Simulation summary

## trigonal Hg3Cd4MgTe8 [P3m1]
DFT-LDA results
remark: doubtful: it includes the strain energy of another functional's geometry
enthalpy of formation: -0.31 eV atom⁻¹